Computed values

DFT-PBEsol predicts that the (001) bcc indium metal surface (t_film = 7.4 Å) (remark: doubtful: the k-mesh, or the interpolation on it, may be too coarse) has a DOS within ~0.2 eV of EF of 0.346 states/eV per atom.

DFT-PBE predicts that the (001) Ti2GeSi3 surface (space group No. 13) (t_film = 8.6 Å) has a DOS within ~0.2 eV of EF of 0.701 states/eV per atom.

PBE+rVV10L predicts that a (001)-oriented film of TiAl4 (thickness ≈ 10 Å, indexed as {310} in the underlying cubic cell, Pt substituted for the outermost Al) has a DOS within ~0.2 eV of EF of 0.769 states/eV per atom.

DFT-PBE predicts that the (001) surface of MgZn (space group C2/m) (9.2 Å film) has a DOS within ~0.2 eV of EF of 0.422 states/eV per atom.

DFT-PBE gives the (001) rock-salt zirconium(III) nitride surface (space group No. 225) (t_film = 13.8 Å) a DOS within ~0.2 eV of EF of 0.297 states/eV per atom.

DFT-PBEsol gives the (001) Au3Cd2 surface (space group No. 12) (t_film = 9.5 Å) a DOS within ~0.2 eV of EF of 0.305 states/eV per atom.

DFT-PBEsol gives anti-CdI2-type CTa2 a DOS within ~0.2 eV of EF of 0.233 states/eV per atom and a ⟨vF⟩ of 4.379 10⁵ m/s.

WC predicts that NaCl-type terbium(III) nitride (remark: doubtful) has a DOS within ~0.2 eV of EF of 1.557 states/eV per atom and a degree of spin polarisation around EF of -95.27 %.